First-principles data

| formula | symmetry | case | theory | remark | result |
|---|---|---|---|---|---|
| CaBi(110) surface | P4/mmm, no. 123 | 7.9 Å thick film | WC | doubtful | density of states within about 0.2 eV of the Fermi level 0.889 states/eV per atom |
| CaRh2GaSi | P4/nmm | (100) surface, 6.2 Å film | SOGGA | - | density of states within about 0.2 eV of the Fermi level 0.449 states/eV per atom |
| PtPd2Te3Se3 | R3 | sheet, 4 layers | DFT (LDA) | - | density of states within about 0.2 eV of the Fermi level 0.402 states/eV per atom |
| ScZr7 | Immm | - | r²SCAN+SOC | - | density of states within about 0.2 eV of the Fermi level 0.657 states/eV per atom |
| C40 VSi₂ | P6₂22, no. 180 | - | DFT (PBEsol) | - | density of states within about 0.2 eV of the Fermi level 0.587 states/eV per atom |
| MnRuIrGe | F4̄3m, no. 216 | - | r²SCAN+rVV10 | - | density of states within about 0.2 eV of the Fermi level 0.552 states/eV per atom; mean Fermi velocity 3.224 10⁵ m/s; spin polarisation near the Fermi level 92.20 %; largest spin moment on one atom 3.673 μB |
| Pd₃Au(100) surface | I4/mmm, no. 139 | 9.8 Å thick film | v2-sregTM | - | density of states within about 0.2 eV of the Fermi level 1.533 states/eV per atom |
| MgRuNiGa | F-43m | (110) surface, 4.2 Å film | HISS | - | density of states within about 0.2 eV of the Fermi level 0.574 states/eV per atom |
| Ti2VGe2 | P4/mbm | (101) surface, 6.2 Å film | DFT (r2SCAN) | - | density of states within about 0.2 eV of the Fermi level 0.908 states/eV per atom |
| ZrAsS(100) surface | Immm, no. 71 | 8.9 Å thick film | MS0 | - | density of states within about 0.2 eV of the Fermi level 0.117 states/eV per atom |
| PdNi₃(101̄0) surface | R3̄m, no. 166 | 5.9 Å thick film | DFT (PBEsol) | - | density of states within about 0.2 eV of the Fermi level 1.704 states/eV per atom; spin polarisation near the Fermi level -74.47 %; largest spin moment on one atom 0.846 μB |
| FeRh₂Sn(100) surface | I4/mmm, no. 139 | 4.1 Å thick film | DFT (PBEsol) | - | density of states within about 0.2 eV of the Fermi level 1.005 states/eV per atom; spin polarisation near the Fermi level -42.41 %; largest spin moment on one atom 3.094 μB |
| TaWC₂ | - | (112̄0) slab, roughly 7 Å in thickness, outermost Ta sites occupied by Ti | DFT (r2SCAN) | - | density of states within about 0.2 eV of the Fermi level 0.344 states/eV per atom; spin polarisation near the Fermi level 14.30 %; largest spin moment on one atom 0.175 μB |
| Li | - | (0001) slab, with a thickness of about 15 Å | DFT (LDA) | - | density of states within about 0.2 eV of the Fermi level 0.516 states/eV per atom |
| Sc₂Cu₂Zn₃ | C2/m, no. 12 | - | r²SCAN+D3(BJ) | - | density of states within about 0.2 eV of the Fermi level 0.526 states/eV per atom |
| V₄WRu | - | (110) slab, roughly 8 Å in thickness, outermost Ru sites occupied by Fe | HSE12 | - | density of states within about 0.2 eV of the Fermi level 0.502 states/eV per atom |
| Ta₃Nb₂C₅ | Immm, no. 71 | - | r²SCAN+rVV10 | - | density of states within about 0.2 eV of the Fermi level 0.316 states/eV per atom |
| BaScP(100) surface | P4/nmm, no. 129 | 10.5 Å thick film | DFT (r2SCAN) | - | density of states within about 0.2 eV of the Fermi level 1.152 states/eV per atom |
| TaNbNi(100) surface | Fddd, no. 70 | 6.3 Å thick film | SG4 | - | density of states within about 0.2 eV of the Fermi level 1.230 states/eV per atom |
| L10 AuCu | P4/mmm | (101) surface, 19.9 Å film | DFT (LDA) | - | density of states within about 0.2 eV of the Fermi level 0.291 states/eV per atom |
| W2C | - | (11-20) film, about 10 Å thick | SG4 | - | density of states within about 0.2 eV of the Fermi level 0.613 states/eV per atom |
| TiNiAl₆(010) surface | C2/m, no. 12 | 3.9 Å thick film | DFT (PBEsol) | - | density of states within about 0.2 eV of the Fermi level 0.721 states/eV per atom; spin polarisation near the Fermi level 20.30 %; largest spin moment on one atom 0.621 μB |
| AuZn2Ga | P4/mmm | (110) surface, 9.8 Å film | r²SCAN+SOC | - | density of states within about 0.2 eV of the Fermi level 0.230 states/eV per atom |
| OsOF₃ | Cmcm, no. 63 | 2D sheet, 2-layer-thick film | rVV10 | doubtful | density of states within about 0.2 eV of the Fermi level 0.162 states/eV per atom |
| HfNbCSn | P63mc | (11-20) surface, 8.1 Å film | DFT (PBEsol) | - | density of states within about 0.2 eV of the Fermi level 0.514 states/eV per atom |
| MgTi₂Ga₂ | P4/mbm, no. 127 | - | r²SCAN-L | - | density of states within about 0.2 eV of the Fermi level 0.629 states/eV per atom |
| CaIrSn(101̄0) surface | P6̄2m, no. 189 | 12.4 Å thick film | DFT (r2SCAN) | doubtful | density of states within about 0.2 eV of the Fermi level 0.428 states/eV per atom |
| Rh₂Co₃ | R3̄m, no. 166 | - | DFT (r2SCAN) | - | density of states within about 0.2 eV of the Fermi level 1.002 states/eV per atom; spin polarisation near the Fermi level -64.70 %; largest spin moment on one atom 2.150 μB |
| MgSc₃Pd₂ | - | (110) slab, roughly 12 Å in thickness, outermost Mg sites occupied by Zn | DFT (r2SCAN) | - | density of states within about 0.2 eV of the Fermi level 0.791 states/eV per atom |
| Ca₂GaSi | Amm2, no. 38 | - | DFT (r2SCAN) | - | density of states within about 0.2 eV of the Fermi level 0.290 states/eV per atom; mean Fermi velocity 4.538 10⁵ m/s |
| TaPd(110) surface | P4/mmm, no. 123 | 7.9 Å thick film | LDA (VWN) | - | density of states within about 0.2 eV of the Fermi level 1.201 states/eV per atom |
| SrAg₂Zn₂(100) surface | P4/nmm, no. 129 | 4.5 Å thick film | DFT (PBEsol) | doubtful | density of states within about 0.2 eV of the Fermi level 0.436 states/eV per atom |